First-principles data

Formula & Method & Remark & Result \\
\hline
amorphous Si oxynitride with 82% N & r2SCAN with HSE06's shift & a learned potential made the glass & calculated optical band gap Eg from the Tauc plot 4.58 eV; n at 633 nm 1.963 \\
AsPTe glass (atomic ratio As:P:Te = 50:8:42) & r2SCAN+rVV10 & a learned potential made the glass & ρ 5.195 g/cm³; modulus of elasticity 21.6 GPa; mean coordination number ⟨r⟩ 2.62; avg. bond length 2.580 Å; formation energy 0.129 eV/atom \\
AgSiS glass (atomic ratio Ag:Si:S = 20:24:56) & r2SCAN+rVV10 & a learned potential made the glass & ρ 3.473 g/cm³; modulus of elasticity 32.6 GPa; mean coordination number ⟨r⟩ 3.44; avg. bond length 2.368 Å; formation energy -0.468 eV/atom \\
Hf–Nb–O glass (15.4 at.% Hf, 15.4 at.% Nb and 69.2 at.% O) & r2SCAN meta-GGA & a learned potential made the glass & static dielectric constant ε0 19.4 \\
non-crystalline WIrPt (atomic ratio W:Ir:Pt = 61:34:5) & r2SCAN meta-GGA & a learned potential made the glass & ρ 19.68 g/cm³; mean coordination number ⟨r⟩ 12.3; avg. bond length 2.812 Å; formation energy 0.102 eV/atom \\
GeSbSe glass (atomic ratio Ge:Sb:Se = 15:50:35) & r2SCAN+rVV10 & a learned potential made the glass & ρ 5.514 g/cm³; modulus of elasticity 27.1 GPa; mean coordination number ⟨r⟩ 2.90; avg. bond length 2.695 Å; formation energy -0.0331 eV/atom \\
Zr–La–Hf–O glass (17.5 at.% Zr, 10.5 at.% La, 7 at.% Hf and 64.9 at.% O) & r2SCAN+rVV10 & a learned potential made the glass & ρ 6.524 g/cm³; modulus of elasticity 114 GPa; average coordination number of the cations 6.60; avg. bond length 2.248 Å; formation energy -3.73 eV/atom \\
Si–Y–Al–O glass (18.2 at.% Si, 11.6 at.% Y, 6.5 at.% Al and 63.6 at.% O) & r2SCAN+rVV10 & a learned potential made the glass & ρ 3.470 g/cm³; modulus of elasticity 95.2 GPa; average coordination number of the cations 4.94; avg. bond length 1.957 Å; formation energy -3.30 eV/atom \\
Bi–Pb–Ba–O glass (19.4 at.% Bi, 16.7 at.% Pb, 9 at.% Ba and 54.9 at.% O) & r2SCAN with HSE06's shift & a learned potential made the glass & calculated optical band gap Eg from the Tauc plot 2.87 eV; n at 633 nm 2.238 \\
InGeSiSe glass (atomic ratio In:Ge:Si:Se = 11:25:5:59) & r2SCAN with HSE06's shift & a learned potential made the glass; this method failed a lab check: Tauc gap, between like materials & calculated optical band gap Eg from the Tauc plot 1.45 eV \\
AsSbTe glass (atomic ratio As:Sb:Te = 50:17:33) & r2SCAN+rVV10 & a learned potential made the glass & ρ 5.514 g/cm³; modulus of elasticity 24.9 GPa; mean coordination number ⟨r⟩ 2.74; avg. bond length 2.666 Å; formation energy 0.0923 eV/atom \\
amorphous Ge42Ga26Se32 & r2SCAN with HSE06's shift & a learned potential made the glass & n at 1550 nm 3.939 \\
Al–B–O glass (22 at.% Al, 18 at.% B and 60 at.% O) & r2SCAN with HSE06's shift & a learned potential made the glass & calculated optical band gap Eg from the Tauc plot 6.61 eV; n at 633 nm 1.590 \\
B–Y–Si–O glass (14.4 at.% B, 12.9 at.% Y, 10.6 at.% Si and 62.1 at.% O) & r2SCAN meta-GGA & a learned potential made the glass & static dielectric constant ε0 8.57 \\
amorphous Mo71B24N5 & r2SCAN meta-GGA & a learned potential made the glass & ρ 9.056 g/cm³; mean coordination number ⟨r⟩ 11.8; avg. bond length 2.673 Å; formation energy -0.0137 eV/atom \\
amorphous Si65Mg35 oxynitride with 30% N & r2SCAN+rVV10 & a learned potential made the glass & ρ 2.825 g/cm³; modulus of elasticity 128 GPa; average coordination number of the cations 4.23; avg. bond length 1.820 Å; formation energy -2.37 eV/atom \\